1. WSSe (space group P6̄m2, #187), neutral S vacancy (site 2 of 2), 48-atom cell, from the pure elements: PBE+D3(BJ) E_f 3.8 eV
2. InGaS2 (space group P-6m2), neutral In-on-Ga antisite, 32-atom cell: HSE06@PBE calculated largest eigenvalue gap in the neighborhood of the Fermi level 1.826 eV, calculated E_gap (HOMO-LUMO) 1.826 eV
3. Sc₅InN₆ (space group C2/m, #12): PET-OMat-S (machine-learned potential) wavenumber of the lowest-lying optical phonon at the Brillouin zone centre (negative if imaginary) 121.2 cm^-1
4. boron nitride (space group P6̄m2, #187), free-standing 2D crystal, 1 layer: HSE06@PBE IP 6.6 eV
5. HfSn₃O₈ (space group P3m1, #156): GGA-PBE formation enthalpy -1.7 eV/atom
6. Cd₂SeTe (space group P3m1, #156), (112̄0) surface, 6.8 Å film: GGA-PBE surface energy γ 0.2 J/m^2
7. NbWMo₂S₈ (space group P1, #1), neutral S vacancy (site 1 of 8), 24-atom cell, from the pure elements: r2SCAN+D3(BJ) E_f 3.7 eV
8. Zn4TeSe3 (space group P-43m): GGA-PBE electron band mass 0.08 mₑ